Relaxed structures from a DFT study of an ordered monolayer of the amine C10H6F17N (R-NH2 → RNH2*, R = 1H,1H,2H,2H-perfluorodecyl) on bare Ni(111)

They can include metastable forms, forms that only their symmetry keeps from distorting, and reference structures, such as a clean host or a free molecule. Many lattices were held, and may come from another functional. Learned potentials proposed many of the starting structures, and made any amorphous part.

A slab (10 C, 17 F, 6 H, 1 N and 24 Ni atoms, net moment 15.2 μB), relaxed in rev-vdW-DF2 with the first 12 atoms held:
58
Lattice="-1.2251 6.366 0 -4.9006 0 0 0 0 42" pbc="T T F"
Ni -4.901 1.415 1
Ni -2.45 1.415 1
Ni -3.675 3.537 1
Ni -1.225 3.537 1
Ni -4.901 5.659 1
Ni -2.45 5.659 1
Ni -3.675 0.707 3.001
Ni -1.225 0.707 3.001
Ni -4.901 2.829 3.001
Ni -2.45 2.829 3.001
Ni -3.675 4.951 3.001
Ni -1.225 4.951 3.001
Ni -1.224 2.118 5.008
Ni -4.892 4.235 5.04
Ni -2.462 4.233 5.042
Ni -3.678 6.361 5.007
Ni -1.225 6.361 5.006
Ni -3.676 2.135 5.053
Ni -4.912 1.393 7.02
Ni -2.445 1.392 7.007
Ni -1.229 3.52 6.992
Ni -4.911 5.666 7.007
Ni -2.446 5.663 7.007
Ni -3.685 3.521 7.217
N -3.687 3.697 9.236
H -3.349 4.662 9.35
H -2.063 2.372 9.453
H -4.666 3.709 9.547
H -4.118 1.01 9.83
C -2.872 2.785 10.084
C -3.724 1.646 10.647
F -1.9 0.122 10.875
H -2.424 3.358 10.911
H -4.576 2.047 11.223
F -5.444 5.206 11.534
C -2.884 0.802 11.584
C -4.91 6.118 12.418
F -2.228 1.617 12.485
F -3.095 4.653 12.875
F -4.703 0.415 13.039
F -5.425 3.365 13.51
C -4.097 5.338 13.512
C -4.923 4.307 14.363
F -3.554 6.243 14.37
F -3.081 2.891 14.877
F -1.048 4.974 14.964
F -0.554 1.615 15.531
C -4.095 3.575 15.484
F -3.577 4.516 16.322
C -4.914 2.556 16.357
F -3.074 1.11 16.84
F -1.012 3.236 16.992
C -4.074 1.812 17.451
F -1.722 6.169 17.567
C -4.865 0.784 18.328
F -3.534 2.729 18.302
F -0.948 1.389 19.025
F -3.995 0.226 19.2

A slab (10 C, 17 F, 6 H, 1 N and 24 Ni atoms, net moment 15.2 μB), relaxed in rev-vdW-DF2 with the first 12 atoms held:
58
Lattice="-1.2251 6.366 0 -4.9006 0 0 0 0 42" pbc="T T F"
Ni -4.901 1.415 1
Ni -2.45 1.415 1
Ni -3.675 3.537 1
Ni -1.225 3.537 1
Ni -4.901 5.659 1
Ni -2.45 5.659 1
Ni -3.675 0.707 3.001
Ni -1.225 0.707 3.001
Ni -4.901 2.829 3.001
Ni -2.45 2.829 3.001
Ni -3.675 4.951 3.001
Ni -1.225 4.951 3.001
Ni -3.675 2.12 5.007
Ni -1.226 2.135 5.048
Ni -4.914 4.233 5.043
Ni -2.44 4.236 5.045
Ni -3.672 6.36 5.006
Ni -1.227 6.364 5.008
Ni -4.891 1.398 7.011
Ni -2.459 1.396 7.011
Ni -3.673 3.523 6.991
Ni -4.892 5.668 7.003
Ni -2.453 5.669 7.016
Ni -1.226 3.538 7.218
N -1.237 3.415 9.252
H -0.959 2.437 9.406
H -4.558 4.815 9.369
H -2.221 3.477 9.54
H -1.823 5.948 10.027
C -5.276 4.327 10.057
F -3.433 0.901 10.64
H -4.712 3.74 10.796
C -1.222 5.383 10.766
C -4.02 0.004 11.516
H -1.908 4.904 11.485
F -0.885 1.514 11.95
F -4.214 5.708 12.161
C -4.794 0.815 12.602
F -3.413 2.759 12.634
F -1.694 6.275 13.447
C -3.968 1.826 13.473
F -0.871 3.312 13.939
F -2.974 1.135 14.096
C -4.8 2.587 14.574
F -3.399 4.51 14.667
F -0.478 1.662 15.388
C -3.965 3.569 15.476
F -5.791 5.021 15.986
F -2.985 2.85 16.097
C -4.793 4.31 16.591
F -3.423 6.268 16.662
F -5.335 3.376 17.424
C -3.963 5.309 17.467
F -4.524 0.449 18.054
F -2.962 4.623 18.092
C -4.763 6.059 18.585
F -2.675 0.508 19.234
F -5.292 5.193 19.473

A slab (10 C, 17 F, 6 H, 1 N and 24 Ni atoms, net moment 15.2 μB), relaxed in rev-vdW-DF2 with the first 12 atoms held:
58
Lattice="-1.2251 6.366 0 -4.9006 0 0 0 0 42" pbc="T T F"
Ni -4.901 1.415 1
Ni -2.45 1.415 1
Ni -3.675 3.537 1
Ni -1.225 3.537 1
Ni -4.901 5.659 1
Ni -2.45 5.659 1
Ni -3.675 0.707 3.001
Ni -1.225 0.707 3.001
Ni -4.901 2.829 3.001
Ni -2.45 2.829 3.001
Ni -3.675 4.951 3.001
Ni -1.225 4.951 3.001
Ni -2.451 0.013 5.048
Ni -3.664 2.112 5.043
Ni -1.235 2.11 5.04
Ni -4.898 4.241 5
Ni -2.452 4.242 5.002
Ni -6.125 6.364 5.007
Ni -4.898 1.4 6.996
Ni -3.681 3.545 6.997
Ni -1.214 3.544 6.989
Ni -4.908 5.641 7.015
Ni -2.441 5.642 7.005
Ni -2.451 1.408 7.214
N -2.414 1.392 9.261
H -1.249 3.117 9.42
H -1.68 0.712 9.501
H -3.311 0.988 9.56
H -2.99 3.376 9.591
C -2.165 2.707 9.885
C -2.018 2.671 11.413
F -2.245 5.058 11.397
F -5.097 4.197 11.461
H -1.295 1.898 11.731
H -2.979 2.454 11.906
C -1.495 4.007 11.906
F -5.092 6.167 13.288
C -1.492 4.151 13.457
F -2.337 6.347 13.795
F -2.719 3.765 13.922
F -5.456 3.283 13.954
C -1.213 5.599 14.001
F -3.686 1.498 15.533
C -5.72 5.629 15.526
F -4.444 5.163 15.623
F -0.922 1.177 16.059
C -4.561 0.679 16.193
F -1.656 4.796 16.216
C -4.216 0.692 17.73
F -4.75 3.038 17.716
F -2.621 2.456 17.923
F -4.364 6.261 17.978
C -3.896 2.13 18.275
F -0.388 0.188 18.409
C -4.01 2.268 19.828
F -5.3 2.23 20.223
F -3.482 3.457 20.196
F -3.329 1.276 20.443

A slab (10 C, 17 F, 6 H, 1 N and 28 Ni atoms, net moment 17.5 μB), relaxed in rev-vdW-DF2 with the first 14 atoms held:
62
Lattice="4.9006 4.244 0 -6.1257 2.122 0 0 0 42" pbc="T T F"
Ni -2.45 1.415 1
Ni 0 1.415 1
Ni -3.675 3.537 1
Ni -1.225 3.537 1
Ni 1.225 3.537 1
Ni 3.675 3.537 1
Ni 0 5.659 1
Ni -1.225 0.707 3.001
Ni -4.901 2.829 3.001
Ni -2.45 2.829 3.001
Ni 0 2.829 3.001
Ni 2.45 2.829 3.001
Ni -1.225 4.951 3.001
Ni 1.225 4.951 3.001
Ni -0.003 0.002 5.005
Ni -3.68 2.14 5.045
Ni -1.226 2.128 5.005
Ni 1.236 2.12 5.036
Ni -2.464 4.24 5.045
Ni -0.004 4.248 5.002
Ni 2.448 4.249 5.005
Ni -2.439 1.409 7.004
Ni -0.014 1.415 6.998
Ni -1.21 3.536 7.013
Ni 1.218 3.562 6.992
Ni 3.677 3.554 7.006
Ni -0.017 5.649 7.002
Ni -3.673 3.533 7.19
N -3.796 3.688 9.184
H 1.548 2.226 9.29
H -2.288 1.342 9.456
H -4.73 1.831 9.535
H -2.959 4.197 9.494
C -4.035 2.512 10.058
C -2.721 1.8 10.372
H -1.983 2.514 10.776
F 1.175 3.941 10.868
H -4.511 2.847 10.994
F 3.886 3.648 10.974
C 1.946 4.967 11.403
C 3.252 4.335 11.987
F -0.826 1.112 12.376
F 1.235 5.473 12.473
F 2.177 2.379 12.814
F -1.251 4.033 12.788
C 3.038 3.37 13.208
C -1.786 4.82 13.772
F -0.904 5.806 14.095
F 2.469 4.084 14.218
F -0.113 2.534 14.696
F -2.881 2.918 14.696
C -2.026 3.924 15.046
C -0.725 3.289 15.656
F 0.117 4.295 16.033
F -2.605 4.688 16.017
F 0.909 0.908 16.603
F -1.825 1.362 16.568
C -0.977 2.376 16.907
C 0.31 1.715 17.508
F 1.193 2.651 17.916
F -1.548 3.12 17.898
F -0.057 0.969 18.573

A slab (10 C, 17 F, 6 H, 1 N and 28 Ni atoms, net moment 17.6 μB), relaxed in rev-vdW-DF2 with the first 14 atoms held:
62
Lattice="4.9006 4.244 0 -6.1257 2.122 0 0 0 42" pbc="T T F"
Ni -2.45 1.415 1
Ni 0 1.415 1
Ni -3.675 3.537 1
Ni -1.225 3.537 1
Ni 1.225 3.537 1
Ni 3.675 3.537 1
Ni 0 5.659 1
Ni -1.225 0.707 3.001
Ni -4.901 2.829 3.001
Ni -2.45 2.829 3.001
Ni 0 2.829 3.001
Ni 2.45 2.829 3.001
Ni -1.225 4.951 3.001
Ni 1.225 4.951 3.001
Ni -0.001 0.001 5.009
Ni -3.678 2.141 5.048
Ni -1.224 2.126 5.006
Ni -2.463 4.24 5.046
Ni 0.002 4.247 5.005
Ni 2.448 4.248 5.009
Ni 1.24 2.119 5.052
Ni -2.441 1.41 7.005
Ni -0.014 1.418 7.007
Ni -1.208 3.538 7
Ni 1.221 3.557 7.019
Ni 3.675 3.554 7.012
Ni -0.014 5.652 7.007
Ni -3.684 3.543 7.223
N -3.476 3.464 9.234
H -2.572 2.98 9.305
H -4.829 1.879 9.521
H 0.047 1.995 9.529
H -3.315 4.42 9.573
C -4.471 2.756 10.087
C 0.451 1.505 10.44
H -0.339 0.858 10.852
F 1.56 3.577 10.898
H -3.986 2.391 11.008
F -1.049 4.044 11.119
C 0.781 2.571 11.466
C -0.478 3.259 12.096
F -1.381 2.284 12.431
F 1.531 2.041 12.498
F -1.951 5.724 12.972
F 0.753 5.056 13.062
C -0.209 4.133 13.373
C -1.467 4.888 13.944
F -2.416 3.958 14.245
F 0.261 3.312 14.354
F -1.829 0.837 14.924
F -5.203 2.497 14.88
C -1.177 5.753 15.229
C 3.672 4.295 15.868
F 2.803 3.31 16.24
F -0.599 4.96 16.177
F -0.057 1.923 16.805
F -2.779 2.471 16.863
C -0.939 0.934 17.131
C -2.2 1.63 17.75
F -0.391 0.153 18.105
F 1.789 4.963 18.151
F -1.799 2.346 18.823

A slab (10 C, 17 F, 6 H, 1 N and 28 Ni atoms, net moment 17.5 μB), relaxed in rev-vdW-DF2 with the first 14 atoms held:
62
Lattice="4.9006 4.244 0 -6.1257 2.122 0 0 0 42" pbc="T T F"
Ni -2.45 1.415 1
Ni 0 1.415 1
Ni -3.675 3.537 1
Ni -1.225 3.537 1
Ni 1.225 3.537 1
Ni 3.675 3.537 1
Ni 0 5.659 1
Ni -1.225 0.707 3.001
Ni -4.901 2.829 3.001
Ni -2.45 2.829 3.001
Ni 0 2.829 3.001
Ni 2.45 2.829 3.001
Ni -1.225 4.951 3.001
Ni 1.225 4.951 3.001
Ni 0 0.001 5.004
Ni -3.676 2.14 5.044
Ni -1.224 2.126 5.007
Ni 1.241 2.12 5.047
Ni -0.001 4.245 5.006
Ni 2.449 4.249 5.009
Ni -2.464 4.237 5.053
Ni -2.437 1.412 7.007
Ni -0.01 1.417 6.995
Ni -1.207 3.537 7.015
Ni 1.225 3.558 7.011
Ni 3.68 3.554 7.004
Ni -0.011 5.649 6.996
Ni -3.664 3.543 7.224
N -3.862 3.374 9.23
H -4.85 3.097 9.293
H -3.323 2.548 9.526
H -1.567 4.594 9.51
H 2.129 3.302 9.658
C 2.497 2.389 10.156
F -0.762 0.625 10.279
C -2.139 4.626 10.464
H 1.921 2.237 11.084
H -1.795 3.791 11.098
C -1.73 5.92 11.123
F -0.356 5.903 11.34
F 2.408 4.443 12.26
F -0.249 2.089 12.412
C 3.726 4.13 12.492
C -0.512 1.065 13.288
F -2.356 5.128 13.271
F 0.669 0.628 13.809
F -2.435 2.334 13.855
C -1.409 1.65 14.44
F 0.032 3.538 14.647
F 2.975 4.863 15.173
C -0.628 2.611 15.409
F -2.572 3.966 15.853
F 0.288 1.871 16.095
F -0.45 5.498 16.389
C -1.514 3.365 16.467
C -0.73 4.477 17.249
F -1.989 2.439 17.352
F 0.443 3.969 17.726
F 3.409 3.427 18.079
C -1.503 5.092 18.462
F -0.782 6.13 18.944
F -1.664 4.182 19.444

A slab (10 C, 17 F, 6 H, 1 N and 32 Ni atoms, net moment 20.3 μB), relaxed in rev-vdW-DF2 with the first 16 atoms held:
66
Lattice="-1.2251 6.366 0 -6.1257 -2.122 0 0 0 42" pbc="T T F"
Ni -6.126 -0.707 1
Ni -3.675 -0.707 1
Ni -4.901 1.415 1
Ni -2.45 1.415 1
Ni -6.126 3.537 1
Ni -3.675 3.537 1
Ni -1.225 3.537 1
Ni -2.45 5.659 1
Ni -4.901 -1.415 3.001
Ni -6.126 0.707 3.001
Ni -3.675 0.707 3.001
Ni -1.225 0.707 3.001
Ni -4.901 2.829 3.001
Ni -2.45 2.829 3.001
Ni -3.675 4.951 3.001
Ni -1.225 4.951 3.001
Ni -4.902 0.002 5.009
Ni -2.448 0.014 5.045
Ni -6.122 2.12 5.011
Ni -7.347 4.244 5.013
Ni -4.896 4.242 5.008
Ni -2.45 4.244 5.007
Ni -3.658 2.113 5.052
Ni -1.236 2.112 5.05
Ni -6.111 -0.711 7.015
Ni -3.686 -0.718 7.003
Ni -4.913 1.412 7.01
Ni -6.12 3.536 7.027
Ni -3.681 3.554 7.007
Ni -1.219 3.553 7.006
Ni -2.437 5.653 7.002
Ni -2.445 1.426 7.231
N -2.494 1.239 9.243
H -3.171 0.471 9.354
H -1.495 3.851 9.37
H -1.588 0.849 9.537
H -3.756 2.862 9.691
C -2.887 2.354 10.143
C -1.73 3.336 10.326
F -6.867 4.029 10.534
H -0.819 2.809 10.658
F -3.2 5.095 10.975
H -3.188 1.945 11.123
C -2.082 4.369 11.37
C -7.067 3.276 11.667
F -5.921 2.569 11.919
F -4.816 -0.265 12.084
F -1.118 0.721 12.586
F -2.411 3.753 12.56
C -6.106 -2.115 12.871
C -4.953 -1.087 13.174
F -5.017 4.596 13.361
F -3.821 1.608 13.704
F -1.415 5.634 13.993
F -6.361 0.516 14.24
C -5.213 -0.193 14.448
C -4.055 0.813 14.791
F -2.925 0.095 15.064
F -2.932 3.58 15.368
F -5.381 -1.008 15.528
F -5.452 2.505 15.749
C -4.349 1.746 16.017
C -3.194 2.737 16.388
F -2.063 2.072 16.711
F -4.593 0.98 17.118
F -3.591 3.463 17.457

A slab (10 C, 17 F, 6 H, 1 N and 32 Ni atoms, net moment 20.4 μB), relaxed in rev-vdW-DF2 with the first 16 atoms held:
66
Lattice="-2.4503 8.488 0 -4.9006 0 0 0 0 42" pbc="T T F"
Ni -4.901 1.415 1
Ni -2.45 1.415 1
Ni -3.675 3.537 1
Ni -1.225 3.537 1
Ni -4.901 5.659 1
Ni -2.45 5.659 1
Ni -6.126 7.781 1
Ni -3.675 7.781 1
Ni -3.675 0.707 3.001
Ni -1.225 0.707 3.001
Ni -4.901 2.829 3.001
Ni -2.45 2.829 3.001
Ni -6.126 4.951 3.001
Ni -3.675 4.951 3.001
Ni -4.901 7.073 3.001
Ni -2.45 7.073 3.001
Ni -3.675 2.123 5.007
Ni -1.223 2.125 5.006
Ni -4.897 4.25 5.011
Ni -2.451 4.25 5.012
Ni -6.124 6.372 5.007
Ni -3.673 6.386 5.048
Ni -4.885 8.484 5.045
Ni -2.459 8.485 5.044
Ni -4.895 1.435 7.003
Ni -2.456 1.437 6.992
Ni -3.675 3.545 7.021
Ni -1.224 3.542 7.015
Ni -4.908 5.65 7.004
Ni -2.438 5.649 7.009
Ni -6.122 7.78 6.994
Ni -3.668 7.795 7.235
N -3.673 7.636 9.261
H -0.809 1.841 9.377
H -4.091 6.704 9.387
H -2.885 0.391 9.558
H -2.698 7.547 9.577
C -1.958 0.131 10.101
C -1.127 1.391 10.341
F -2.984 2.891 10.327
F -5.414 4.222 10.529
H -5.126 1.158 10.933
C -1.946 2.412 11.101
H -4.672 8.162 11.067
F -2.596 5.48 11.419
C -1.122 3.633 11.606
F -2.521 1.814 12.214
F -5.062 3.141 12.444
C -1.925 4.747 12.366
F -4.945 6.211 12.44
F -2.273 7.717 12.777
F -2.821 4.173 13.212
C -5.951 5.723 13.231
C -6.74 6.946 13.826
F -4.866 8.379 14.1
F -5.416 5.016 14.264
F -4.847 1.294 14.391
F -2.915 6.466 14.51
C -5.919 7.867 14.799
C -4.284 0.573 15.402
F -2.517 2.205 15.539
F -5.455 7.115 15.838
F -0.367 0.067 16.203
C -3.466 1.585 16.272
F -4.326 2.52 16.739
F -2.886 0.967 17.322

A slab (10 C, 17 F, 6 H, 1 N and 32 Ni atoms, net moment 20.3 μB), relaxed in rev-vdW-DF2 with the first 16 atoms held:
66
Lattice="-7.3508 4.244 0 -2.4503 -4.244 0 0 0 42" pbc="T T F"
Ni -2.45 -2.829 1
Ni -6.126 -0.707 1
Ni -3.675 -0.707 1
Ni -1.225 -0.707 1
Ni -7.351 1.415 1
Ni -4.901 1.415 1
Ni -2.45 1.415 1
Ni -6.126 3.537 1
Ni -4.901 -1.415 3.001
Ni -2.45 -1.415 3.001
Ni -8.576 0.707 3.001
Ni -6.126 0.707 3.001
Ni -3.675 0.707 3.001
Ni -1.225 0.707 3.001
Ni -7.351 2.829 3.001
Ni -4.901 2.829 3.001
Ni -3.676 -2.108 5.048
Ni -7.349 -0.001 5.013
Ni -0.004 0 5.01
Ni -8.574 2.121 5.008
Ni -6.123 2.119 5.012
Ni -3.672 2.119 5.005
Ni -4.884 -0.01 5.05
Ni -2.463 -0.01 5.051
Ni -2.435 -2.841 6.995
Ni -6.145 -0.709 7.003
Ni -1.211 -0.712 7.012
Ni -7.345 1.412 7.02
Ni -4.908 1.429 7.008
Ni -2.458 1.413 6.997
Ni -6.127 3.535 7.027
Ni -3.674 -0.709 7.265
H -1.808 -2.219 9.333
N -3.877 -0.664 9.302
H -4.811 -0.24 9.394
H -4.436 -2.658 9.467
H -3.218 0.005 9.717
C -3.842 -1.944 10.064
H -2.454 -3.6 10.233
C -2.427 -2.502 10.212
F -6.851 2.347 10.707
H -4.325 -1.823 11.05
F -7.626 0.348 11.272
C -1.745 -2.037 11.477
F -1.696 -0.642 11.524
C -7.627 1.675 11.616
F -4.717 2.082 12.321
F -2.462 -2.431 12.586
F -5.419 0.021 12.738
C -6.986 1.806 13.042
C -5.488 1.324 13.154
F -7.05 3.12 13.41
F -5.074 -2.701 13.856
F -7.723 1.061 13.913
F -3.402 -0.458 14.419
C -4.89 1.405 14.613
C -3.416 0.868 14.741
F -4.909 2.709 15.012
F -2.955 -3.409 15.426
F -5.677 0.675 15.45
F -1.452 -0.984 16.221
C -2.787 1.024 16.171
C -1.377 0.36 16.34
F -5.094 -1.894 16.453
F -3.609 0.462 17.102
F -3.369 -3.586 17.576
